{"compound": "K2LaLuTe4", "space_group": "C2/m", "method": "DFT-PBEsol", "lowest q = 0 optical phonon frequency ν_opt (minus sign if imaginary) [cm-1]": 53.18}
{"compound": "SrAg4PbO4", "space_group": "C2, monoclinic", "method": "DFT-PBE", "lowest q = 0 optical phonon frequency ν_opt (minus sign if imaginary) [cm-1]": 42.05}
{"compound": "ordered Sc0.6In0.4N", "space_group": "I4/mmm, tetragonal", "system": "(001)-plane biaxial strain: +1.5%", "method": "DFT-PBE", "lowest q = 0 optical phonon frequency ν_opt (minus sign if imaginary) [cm-1]": 95.15}
{"compound": "Pb3HfZr2O9", "space_group": "P3m1, trigonal", "method": "SevenNet-l3i5 (machine-learned potential)", "lowest q = 0 optical phonon frequency ν_opt (minus sign if imaginary) [cm-1]": 30.07}
{"compound": "Fe2CoPt2Ni3", "space_group": "Pmm2", "method": "PET-OMat-S (machine-learned potential)", "lowest q = 0 optical phonon frequency ν_opt (minus sign if imaginary) [cm-1]": 98.10}
{"compound": "TaNb2P3", "space_group": "Immm, orthorhombic", "method": "MACE-MPA-0 (machine-learned potential)", "lowest q = 0 optical phonon frequency ν_opt (minus sign if imaginary) [cm-1]": -81.38}
{"compound": "MoSSe", "space_group": "P-6m2", "method": "SevenNet-0+D3(BJ) (machine-learned potential)", "lowest q = 0 optical phonon frequency ν_opt (minus sign if imaginary) [cm-1]": 20.18}
{"compound": "ordered HgS0.5Se0.5", "space_group": "P3m1, trigonal", "method": "MACE-MPA-0 (machine-learned potential)", "lowest q = 0 optical phonon frequency ν_opt (minus sign if imaginary) [cm-1]": 23.62}
{"compound": "Ga3PAs2", "space_group": "Imm2, orthorhombic", "method": "DFT-PBEsol", "lowest q = 0 optical phonon frequency ν_opt (minus sign if imaginary) [cm-1]": 77.15}
{"compound": "YGaN2", "space_group": "P3m1", "method": "PET-MAD-S 1.6 (machine-learned potential)", "lowest q = 0 optical phonon frequency ν_opt (minus sign if imaginary) [cm-1]": 123.6}
{"compound": "iron monoaluminide", "space_group": "Pm-3m, cubic", "system": "uniaxially strained by +2% along [001], zero transverse strain", "method": "DFT-PBEsol", "lowest q = 0 optical phonon frequency ν_opt (minus sign if imaginary) [cm-1]": 346.7}
{"compound": "InAlPAs", "space_group": "P3m1", "method": "DFT-PBEsol", "lowest q = 0 optical phonon frequency ν_opt (minus sign if imaginary) [cm-1]": 57.55}
{"compound": "ordered Cd0.5Zn0.5Se", "space_group": "P3m1, trigonal", "method": "PBE+D4", "lowest q = 0 optical phonon frequency ν_opt (minus sign if imaginary) [cm-1]": 35.06}
{"compound": "InGa5As6", "space_group": "P3m1", "system": "-2% uniaxial strain along [0001]", "method": "MACE-MPA-0+D3(BJ) (machine-learned potential)", "lowest q = 0 optical phonon frequency ν_opt (minus sign if imaginary) [cm-1]": 31.39}
{"compound": "Ga2PN", "space_group": "P-4m2", "method": "MACE-MPA-0 (machine-learned potential)", "lowest q = 0 optical phonon frequency ν_opt (minus sign if imaginary) [cm-1]": 108.4}
{"compound": "Al2NP", "space_group": "R3m, rhombohedral", "system": "uniaxially strained by +1.6% along [1-100], zero transverse strain", "method": "PET-OMat-S (machine-learned potential)", "lowest q = 0 optical phonon frequency ν_opt (minus sign if imaginary) [cm-1]": 149.7}
{"compound": "MgZnO2", "space_group": "R-3m", "system": "+1% uniaxial strain along [11-20], other dimensions held", "method": "DFT-PBEsol", "lowest q = 0 optical phonon frequency ν_opt (minus sign if imaginary) [cm-1]": 108.0, "mean electronic dielectric constant ε_∞": 4.133, "direction-averaged n(0)": 2.033}
{"compound": "ordered InP0.5As0.5", "space_group": "P-4m2, tetragonal", "method": "PBEsol+D3", "lowest q = 0 optical phonon frequency ν_opt (minus sign if imaginary) [cm-1]": 52.25}
{"compound": "YScIn2N4", "space_group": "Pmmm, orthorhombic", "method": "DFT-PBE", "lowest q = 0 optical phonon frequency ν_opt (minus sign if imaginary) [cm-1]": 92.09}
{"compound": "ordered Si0.5Ge0.5", "space_group": "Pm, monoclinic", "system": "-2% [001] uniaxial strain", "method": "GFN1-xTB (tight binding)", "lowest q = 0 optical phonon frequency ν_opt (minus sign if imaginary) [cm-1]": 54.58}
{"compound": "AlSb", "space_group": "Pmmn", "system": "+1.6% biaxial strain in the (100) plane, other dimensions held", "method": "SevenNet-0 (machine-learned potential)", "remark": "doubtful", "lowest q = 0 optical phonon frequency ν_opt (minus sign if imaginary) [cm-1]": 90.32}
{"compound": "HfSiGe2O8", "space_group": "P-1", "method": "MACE-MPA-0 (machine-learned potential)", "lowest q = 0 optical phonon frequency ν_opt (minus sign if imaginary) [cm-1]": 103.5}
{"compound": "GaSBr", "system": "sheet, +0.5% biaxial strain in its plane", "method": "PET-MAD-S 1.6 (machine-learned potential)", "lowest q = 0 optical phonon frequency ν_opt (minus sign if imaginary) [cm-1]": 43.20}
{"compound": "Mg3CdZn2Se6", "space_group": "P3m1", "system": "+3.38% shear strain between [1-100] and [0001]", "method": "DFT-PBE", "lowest q = 0 optical phonon frequency ν_opt (minus sign if imaginary) [cm-1]": 24.10}
{"compound": "Tl2SnPbI6", "space_group": "P4/m", "method": "PET-OMAD-S (machine-learned potential)", "lowest q = 0 optical phonon frequency ν_opt (minus sign if imaginary) [cm-1]": -33.06}
{"compound": "Cd2In3ScO8", "space_group": "R-3m, rhombohedral", "method": "MACE-MPA-0 (machine-learned potential)", "lowest q = 0 optical phonon frequency ν_opt (minus sign if imaginary) [cm-1]": 84.47}
{"compound": "ZrVN2", "space_group": "P3m1, trigonal", "system": "at the lattice parameters of NbVN2", "method": "DFT-PBE", "lowest q = 0 optical phonon frequency ν_opt (minus sign if imaginary) [cm-1]": 104.3}
{"compound": "LuCu2InO4", "space_group": "P-3m1, trigonal", "method": "DFT-PBE", "lowest q = 0 optical phonon frequency ν_opt (minus sign if imaginary) [cm-1]": 33.64}
{"compound": "Cs2AuCuO4", "space_group": "Amm2, orthorhombic", "method": "SevenNet-0 (machine-learned potential)", "lowest q = 0 optical phonon frequency ν_opt (minus sign if imaginary) [cm-1]": 40.98}
{"compound": "tantalum tetratelluride", "space_group": "P4/mcc, tetragonal", "system": "(001)-plane biaxial strain: -2.4%", "method": "DFT-PBEsol", "remark": "doubtful", "lowest q = 0 optical phonon frequency ν_opt (minus sign if imaginary) [cm-1]": -90.70}
{"compound": "IrNiGe2", "space_group": "Pmc2_1, orthorhombic", "method": "PET-OMat-S (machine-learned potential)", "lowest q = 0 optical phonon frequency ν_opt (minus sign if imaginary) [cm-1]": 86.84}
{"compound": "BaHfZn2", "space_group": "P4/mmm", "system": "+1% uniaxial strain along [110]", "method": "SevenNet-l3i5 (machine-learned potential)", "remark": "doubtful: it relaxed to a cell whose proportions differ from the given one's by over 8%", "lowest q = 0 optical phonon frequency ν_opt (minus sign if imaginary) [cm-1]": 60.90}